[r2SCAN] ZnRb6Te4 (P63mc): electronic contribution to the dielectric constant = 3.97
[r2SCAN] AlCuP4 (P41): electronic contribution to the dielectric constant = 10.44, frequency of the lowest Γ-point optical mode = 66 cm^-1, highest zone-centre phonon wavenumber with the longitudinal-optical (LO) correction = 483 cm^-1
[r2SCAN] MgLiF3 (R3c): electronic contribution to the dielectric constant = 1.95, frequency of the lowest-lying optical mode = 167 cm^-1, highest zone-centre phonon wavenumber with the longitudinal-optical (LO) correction = 644 cm^-1, 1/ε_∞ − 1/ε_0 = 0.365
[r2SCAN] RbReO4 (rubidium perrhenate) (I41/a): electronic contribution to the dielectric constant = 2.57, frequency of the lowest-lying optical mode = 45 cm^-1, width of the negative-permittivity region between 770 and 1250 cm⁻¹ = 41 cm^-1